With ωB97M-V/SMD//B3LYP-D4 with no outer waters, we obtain for [SnCl2(H2O)2](aq) (four-coordinate seesaw, total spin 0) an IAO net charge q(Sn) of 0.92 e, an average Cl ligand charge (IAO) of -0.57 e, an average net charge per water ligand from IAO population analysis of 0.11 e and an IAO charge on the most positive H of 0.426 e.

Calculations on an antiparallel bilayer of H-WTe2 on H-MoTe2 in AbA AcA stacking (anion positions in capital letters, lowest plane first, strained to remove the lattice mismatch) with rev-vdW-DF2 (remark: not checked against measurements; sensitive to the choice of valence shells) yield a total energy referenced to the AbA BaB-stacked structure of 101.49 meV per unit cell and a vdW gap d_vdW (atomic plane to atomic plane) of 4.136 Å.

Calculations on P substitution for W at the (103)[010] symmetric tilt GB in C11b-type WSi2 (one segregated atom for every 1.00 nm² of boundary) with RPBE (remark: not checked against measurements) yield a ΔE_seg for the lowest-energy segregation site, bulk WSi2 substitutional reference (negative = attractive) of -1.43 eV.

Calculations on the decomposition of surface-bound CH3CN to surface-bound CH2CN and hydrogen adatom on Cu(111) with rev-vdW-DF2 yield a stretched C-H bond length in the TS geometry (bond breaking) of 1.90 Å, a TS imaginary mode frequency with a frozen slab (absolute value) of 620 1/cm, a Q_ads^TS (Bader, net) of -0.47 e and a ZPVE correction to the forward barrier height of -0.24 eV.

Calculations on SiH2Cl adsorbed on the Si-terminated (111) face of C54-type TiSi2 after preadsorption of 17.6 Ti atoms per nm² (simulation cell of 1.36 nm² in the surface plane) with r²SCAN+rVV10//rev-vdW-DF2 (remark: the same calculation in rev-vdW-DF2 missed its lab check on clean surfaces; the program warned about an electronic state; an adsorbed state may be short-lived) yield a ΔEf (vs. SiH4(g), HCl(g), H2(g)) of -3.57 eV and an adsorption energy relative to that on the clean surface (positive = destabilized) of -2.23 eV.

Calculations on an adatom of Se on free-standing monolayer 1T-ZrSe2 with dielectric-dependent range-separated hybrid r²SCAN (remark: one charge is never the lowest in HSE06 (negative U); such values missed their lab check) yield an ε(+1/+2) − Ev of 0.23 eV, an Ec − ε(+1/+2) of 1.59 eV, an absolute (+2/+1) transition level (vacuum level = 0) of -6.26 eV, an ε(0/+1) − Ev of 0.02 eV, an Ec − ε(0/+1) of 1.81 eV and an absolute (+1/0) transition level (vacuum level = 0) of -6.48 eV.

With HSE06 + transition-state theory with a kT/h prefactor, we obtain for an O vacancy near the interface of HfO2/SiO2 on Si(001) (2.6 Å into the amorphous SiO2 from interface 1, the upper (001) face of Si against SiO2, total charge 0, reaction: among the atoms of Si-Si + HF, a step that breaks F-H and forms Hf-O, O-Hf, Si-H and Si-F) (remark: one path at one site in one model; a more direct path may be much lower; not checked against measurements) a log10 of the backward rate constant in s⁻¹, including ZPE correction, at 125 °C of -43.2 and a log10 of the backward rate constant in s⁻¹, including ZPE correction, at 400 °C of -20.1.

With rev-vdW-DF2, we obtain for Hf(NEt2)4 adsorbed on TiN(111), with a full layer of O in the places of the next N, and H on one O in three (coverage 0.62 per nm², intact) (remark: not checked against measurements; an idealized termination; at best metastable, as a reacted form is lower in r2SCAN+rVV10) an E_ads (negative for stable adsorption) of -1.19 eV.

Calculations on an O atom (bonded to 1 In and 2 Ga at 1.84 to 2.23 Å) in amorphous InGaZnO4 (cooled at 270 K/ps) (defect-free, quenched sample 1) with HSE06 on r²SCAN geometries (remark: such values missed their lab check; a learned potential made the glass) yield a ¹⁷O QCC (C_Q) of 5.02 MHz.

With GGA-PBEsol, we obtain for randomly located carbon vacancy defects (V_C) in titanium(IV) carbide (space group Fm-3m, #225) (c = 5.8/100 per lattice site, or 12% relative to C sites only) a ρ of 4.89 g/cm^3 and a relative volume difference from the pristine crystal with the same number of sites (uncertain by 0.5 percentage points or more) of 0.1 %.

Calculations on the reaction MoCl4* + H2 → MoHCl3* + HCl on AlN(0001), with NH2 on three in four of the top Al atoms and NH3 on the rest, carrying the product of N-H* + MoCl5 → N-MoCl4* + HCl (1.00 nm² cell) with r²SCAN+rVV10 (remark: the polar slab has an unscreened field; the precursor's own reaction is doubtful) yield a Mo–H separation at the saddle point for the bond that forms of 2.13 Å, a H-H distance at the transition state, for a bond that the reaction breaks of 0.79 Å, a dTS(Mo–Cl) of the bond cleaved in the reaction of 3.66 Å, a lower bound on the imaginary frequency of the transition state of 246 1/cm and a ΔZPE‡ relative to the separated reactants of 0.10 eV.

Calculations on Mg-doped, O-deficient tetragonal HfO2 (P42/nmc) with Mg on 3.12% of cation sites and compensating vacancies on 1.56% of O sites (epitaxially strained to the (001) plane of the polar phase at -3% biaxial strain, in its own lowest-energy orientation, single Hf31MgO63 SQS) with r²SCAN+rVV10 (remark: the tetragonal cell is distorted, and is tetragonal only on average) yield an average Bader charge of Mg of 1.77 e, an average Bader charge of Hf of 2.72 e and an average Bader charge of O of -1.37 e.

With r²SCAN+rVV10, we obtain for the etch step (*Ge)2(*GeH)SiH + F2(g) → (*Ge)(*GeH)SiHF + *GeF (F2 breaking the Si-Ge back bond) on Si0.5Ge0.5(100)-(2×1), with one H on each dimer atom (at the Si that starts bonded to H at 1.49, Ge at 2.38, Ge at 2.39 and Ge at 2.45 Å, whose 2.39 Å bond breaks, 1.22 nm² cell) (remark: its k-points omit Γ, so the gap may be too wide; one random arrangement of the alloy) a highest occupied level of the slab relative to the vacuum level before reaction of -5.06 eV, a position of the slab's lowest empty level prior to reaction, with the vacuum level set to zero of -3.38 eV, a vacuum-referenced energy of the slab's highest occupied state after reaction and desorption of any volatile product of -5.39 eV and a vacuum-aligned lowest unoccupied level of the product slab, free of gaseous products of -3.63 eV.

With r²SCAN, we obtain for an O atom (bonded to 2 In and 1 Ga; 3.83 Å from the defect) at an O vacancy (charge +2; the missing O was bonded to 4 In; nearest metals In at 2.2 Å, In at 2.2 Å, In at 2.7 Å, In at 3.4 Å and In at 3.7 Å) in amorphous In-Ga-Zn oxide (In:Ga:Zn = 4:1:1) (remark: not checked against measurements; a learned potential made the glass; includes a lasting rearrangement of the glass; without the cell's charged background, about 0.2 eV higher per unit of positive charge; with the core hole its sign may differ) an O 1s binding energy shift in the initial-state approximation, relative to the O mean in the pristine film of 0.42 eV and an initial-state O 1s core-level binding energy shift relative to the same atom in the defect-free structure of 0.01 eV.

Calculations on initially bare Ni(110), after adsorbing 8.8 H per nm² (0.68 nm² cell) with r²SCAN+rVV10 (remark: from a provisional projection; its electronic state is in doubt) yield a mean H-Ni ICOHP for added hydrogen bonded to 3 Ni of -1.53 eV and an ICOBI_avg (H–Ni) for added H with 3 H–Ni bonds of 0.21.

With r²SCAN+rVV10, we obtain for a shorted capacitor of wurtzite AlN (0001) between Ag(111) electrodes (8 cation planes thick, fcc Ag strained to fit the film, abrupt single-domain model, at the interface that the polarization points toward) (remark: not checked against measurements; the electrode is strained by up to 5.3%; an electrode reconstructed) a vertical distance between the outermost film cations and the electrode's surface plane of 2.49 Å, a buckling of the first electrode layer of 0.17 Å, a net charge of the nearer electrode half by Bader partitioning, normalised to interface area of -4.84 e/nm², an avg. Bader charge, outermost film N of -2.40 e and a height of the film's outermost N atom relative to its last cation plane of -0.60 Å.